Simulation summary

ZnO (wurtzite), Ca content 16.7% of cation sites, zero external stress, single Zn₄₀Ca₈O₄₈ SQS cell, concerted ferroelectric switching via layered hexagonal geometry by DFT-LDA (remark: not checked against measurements) → energy barrier to polarisation reversal, ΔEb 90.2 meV per formula unit, energy of the switched state referenced to the as-built state, dopants staying on the same sites 0.9 meV per formula unit, Ps along c (ΔP/2) 78.9 μC cm⁻²
wurtzite Al0.75Sc0.25N with Mg on 8.33% of the cation sites and Ti on 8.33% of the cation sites, stress-free, one quasi-random Al28Sc12Ti4Mg4N48 cell, uniform polarization reversal through the layered hexagonal structure by HSE06 on r2SCAN+rVV10 geometries (remark: not checked against measurements) → energy barrier to polarisation reversal, ΔEb 56.0 meV per formula unit
Ca/Hf co-substituted wurtzite AlN with cation-site fractions of 8.33% Ca and 8.33% Hf, uniform switching path through layered-hexagonal, (0001) film, ε_biax = -1%, one quasirandom Al₄₀Ca₄Hf₄N₄₈ cell by r²SCAN (remark: not checked against measurements) → energy barrier to polarisation reversal, ΔEb 440.1 meV per formula unit, energy of the switched state referenced to the as-built state, dopants staying on the same sites 17.3 meV per formula unit, Ps along c (ΔP/2) 127.8 μC cm⁻²
Ga/Lu co-substituted wurtzite AlN with cation-site fractions of 12.5% Ga and 12.5% Lu, no applied stress, one quasirandom Al₃₆Ga₆Lu₆N₄₈ supercell, lowest-energy route found for polarity inversion of 48 f.u., path unconstrained by HSE06 on r2SCAN+rVV10 geometries (remark: not checked against measurements) → energy barrier to polarisation reversal, ΔEb 73.6 meV per formula unit
polar orthorhombic (Pca21) Hf0.5Zr0.5O2 with Mg on 6.25% of the cation sites and Nb on 12.5% of the cation sites, stress-free, one quasi-random Hf13Zr13Nb4Mg2O64 cell, uniform polarization reversal with oxygen crossing the cation planes, through Pbcm by r²SCAN (remark: not checked against measurements) → energy barrier to polarisation reversal, ΔEb 155.8 meV per formula unit, energy of the switched state referenced to the as-built state, dopants staying on the same sites 4.4 meV per formula unit, Ps along c (ΔP/2) 71.2 μC cm⁻²
Pca2₁ Hf₀.₅Zr₀.₅O₂ with 6.25% Sn on the cation sites, (001) layer under equibiaxial strain of +2%, one Hf₁₅Zr₁₅Sn₂O₆₄ special quasi-random cell, domain-wall-free switching through Pbcm with oxygen displaced across the cation layers by GGA-PBEsol (remark: not checked against measurements) → energy barrier to polarisation reversal, ΔEb 160.3 meV per formula unit, energy of the switched state referenced to the as-built state, dopants staying on the same sites 0.7 meV per formula unit, Ps along c (ΔP/2) 73.2 μC cm⁻²
polar orthorhombic (Pca21) Hf0.75Zr0.25O2 with Ga on 6.25% of the cation sites and compensating vacancies on 1.56% of the O sites, stress-free, one quasi-random Hf23Zr7Ga2O63 cell, uniform polarization reversal through the tetragonal structure by HSE06 on r2SCAN+rVV10 geometries (remark: not checked against measurements; the tetragonal structure is distorted) → energy barrier to polarisation reversal, ΔEb 46.6 meV per formula unit
sulfur-substituted Zn₀.₆₇Mg₀.₃₃O in the wurtzite structure at an anion-site concentration of 8.33%, no applied stress, one quasirandom Zn₃₂Mg₁₆O₄₄S₄ supercell, lowest-energy route found for polarity inversion of 48 f.u., path unconstrained by HSE06 on r2SCAN+rVV10 geometries (remark: not checked against measurements) → energy barrier to polarisation reversal, ΔEb 49.7 meV per formula unit
Ga-doped polar orthorhombic Hf₀.₂₅Zr₀.₇₅O₂ (Pca2₁) with Ga on 6.25% of cation sites and charge-compensating vacancies on 1.56% of O sites, zero stress, single Zr₂₃Hf₇Ga₂O₆₃ SQS cell, homogeneous polarization switching with polar and spacer layers interchanged by r²SCAN (remark: not checked against measurements) → energy barrier to polarisation reversal, ΔEb 33.1 meV per formula unit, energy of the switched state referenced to the as-built state, dopants staying on the same sites 21.6 meV per formula unit, Ps along c (ΔP/2) 41.7 μC cm⁻²
Hf₀.₅Zr₀.₅O₂ (polar orthorhombic, No. 29) doped with Sr and Ta on 3.12% and 6.25% of the cation sites respectively, no applied stress, one quasirandom Zr₁₅Hf₁₄Ta₂SrO₆₄ supercell, lowest-energy route found for polarity inversion of 32 f.u., path unconstrained by GGA-PBEsol (remark: not checked against measurements) → energy barrier to polarisation reversal, ΔEb 45.6 meV per formula unit
Zn/Si co-substituted wurtzite AlN with cation-site fractions of 16.7% Zn and 16.7% Si, (0001) film, +1% biaxial strain, one Al₃₂Zn₈Si₈N₄₈ SQS, lowest-barrier unconstrained switching path found, 48 f.u. by DFT-LDA (remark: not checked against measurements) → energy barrier to polarisation reversal, ΔEb 91.3 meV per formula unit
polar orthorhombic (Pca21) HfO2 with Al on 6.25% of the cation sites and Ta on 6.25% of the cation sites, (001) film at 0% biaxial strain, one quasi-random Hf28Al2Ta2O64 cell, uniform polarization reversal with oxygen crossing the cation planes, through Pbcm by r2SCAN+rVV10 (remark: not checked against measurements) → energy barrier to polarisation reversal, ΔEb 164.3 meV per formula unit, energy of the switched state referenced to the as-built state, dopants staying on the same sites 2.3 meV per formula unit, Ps along c (ΔP/2) 74.0 μC cm⁻²
wurtzite AlN with Mg on 8.33% of the cation sites and Zr on 8.33% of the cation sites, (0001) film at -1% biaxial strain, one quasi-random Al40Mg4Zr4N48 cell, lowest unconstrained path found for polarization reversal in 48 formula units by HSE06 on r2SCAN+rVV10 geometries (remark: not checked against measurements) → energy barrier to polarisation reversal, ΔEb 80.0 meV per formula unit
Be/Sn co-substituted wurtzite AlN with cation-site fractions of 12.5% Be and 12.5% Sn, no applied stress, one quasirandom Al₃₆Be₆Sn₆N₄₈ supercell, lowest-energy route found for polarity inversion of 48 f.u., path unconstrained by DFT-LDA (remark: not checked against measurements) → energy barrier to polarisation reversal, ΔEb 75.2 meV per formula unit
Mg/Ge co-substituted wurtzite GaN with cation-site fractions of 12.5% Mg and 12.5% Ge, no applied stress, one quasirandom Ga₃₆Mg₆Ge₆N₄₈ supercell, lowest-energy route found for polarity inversion of 48 f.u., path unconstrained by GGA-PBEsol (remark: not checked against measurements) → energy barrier to polarisation reversal, ΔEb 98.0 meV per formula unit
Y-doped polar orthorhombic Hf₀.₂₅Zr₀.₇₅O₂ (Pca2₁) with Y on 6.25% of cation sites and charge-compensating vacancies on 1.56% of O sites, cell relaxed to zero stress, single Zr₂₃Hf₇Y₂O₆₃ SQS, all units switched together via the tetragonal structure by r2SCAN+rVV10 (remark: not checked against measurements) → energy barrier to polarisation reversal, ΔEb 36.4 meV per formula unit, energy of the switched state referenced to the as-built state, dopants staying on the same sites 14.7 meV per formula unit, Ps along c (ΔP/2) 48.4 μC cm⁻²
Zn/Hf co-substituted wurtzite AlN with cation-site fractions of 8.33% Zn and 8.33% Hf, uniform switching path through layered-hexagonal, (0001) film, ε_biax = -3%, one quasirandom Al₄₀Zn₄Hf₄N₄₈ cell by r2SCAN+rVV10 (remark: not checked against measurements) → energy barrier to polarisation reversal, ΔEb 591.0 meV per formula unit, energy of the switched state referenced to the as-built state, dopants staying on the same sites 5.5 meV per formula unit, Ps along c (ΔP/2) 142.1 μC cm⁻²
wurtzite Al0.75Sc0.25N with Zn on 4.17% of the cation sites and Si on 4.17% of the cation sites, stress-free, one quasi-random Al32Sc12Si2Zn2N48 cell, uniform polarization reversal through the layered hexagonal structure by r2SCAN+rVV10 (remark: not checked against measurements) → energy barrier to polarisation reversal, ΔEb 133.0 meV per formula unit, energy of the switched state referenced to the as-built state, dopants staying on the same sites 6.2 meV per formula unit, Ps along c (ΔP/2) 117.5 μC cm⁻²
Y-doped polar orthorhombic HfO₂ (Pca2₁) with Y on 6.25% of cation sites and charge-compensating vacancies on 1.56% of O sites, (111) layer under equibiaxial strain of -3%, one Hf₃₀Y₂O₆₃ special quasi-random cell, domain-wall-free switching through Pbcm with oxygen displaced across the cation layers by GGA-PBEsol (remark: not checked against measurements) → energy barrier to polarisation reversal, ΔEb 143.6 meV per formula unit, energy of the switched state referenced to the as-built state, dopants staying on the same sites 11.2 meV per formula unit, Ps along c (ΔP/2) 66.7 μC cm⁻²
Zn/Hf co-substituted wurtzite Al₀.₇₅Sc₀.₂₅N with cation-site fractions of 8.33% Zn and 8.33% Hf, no applied stress, one quasirandom Al₂₈Sc₁₂Hf₄Zn₄N₄₈ supercell, lowest-energy route found for polarity inversion of 48 f.u., path unconstrained by r2SCAN+rVV10 (remark: not checked against measurements) → energy barrier to polarisation reversal, ΔEb 62.3 meV per formula unit
Zn/Sn co-substituted wurtzite GaN with cation-site fractions of 25% Zn and 25% Sn, zero external stress, single Ga₂₄Zn₁₂Sn₁₂N₄₈ SQS cell, concerted ferroelectric switching via layered hexagonal geometry by r²SCAN (remark: not checked against measurements) → energy barrier to polarisation reversal, ΔEb 354.3 meV per formula unit, energy of the switched state referenced to the as-built state, dopants staying on the same sites 1.1 meV per formula unit, Ps along c (ΔP/2) 125.1 μC cm⁻²
Er-doped polar orthorhombic Hf₀.₅Zr₀.₅O₂ (Pca2₁) with Er on 6.25% of cation sites and charge-compensating vacancies on 1.56% of O sites, (111) film, +2% biaxial strain, one Hf₁₅Zr₁₅Er₂O₆₃ SQS, lowest-barrier unconstrained switching path found, 32 f.u. by GGA-PBEsol (remark: not checked against measurements) → energy barrier to polarisation reversal, ΔEb 18.8 meV per formula unit
Ca/Ge co-substituted wurtzite GaN with cation-site fractions of 25% Ca and 25% Ge, zero external stress, single Ga₂₄Ca₁₂Ge₁₂N₄₈ SQS cell, concerted ferroelectric switching via layered hexagonal geometry by GGA-PBEsol (remark: not checked against measurements) → energy barrier to polarisation reversal, ΔEb 307.5 meV per formula unit, energy of the switched state referenced to the as-built state, dopants staying on the same sites 8.0 meV per formula unit, Ps along c (ΔP/2) 118.3 μC cm⁻²
polar orthorhombic (Pca21) HfO2 with Eu on 12.5% of the cation sites and compensating vacancies on 3.12% of the O sites, stress-free, one quasi-random Hf28Eu4O62 cell, uniform polarization reversal with the polar and spacer layers swapping roles by r2SCAN+rVV10 (remark: not checked against measurements) → energy barrier to polarisation reversal, ΔEb 51.0 meV per formula unit, energy of the switched state referenced to the as-built state, dopants staying on the same sites 46.2 meV per formula unit, Ps along c (ΔP/2) 42.6 μC cm⁻²